DFT results

Q: What does HSE06 give for tetragonal RuNb₂ (space group I4/mmm)?
A: The N(E) within ~0.4 eV of EF is 0.625 states/eV per atom.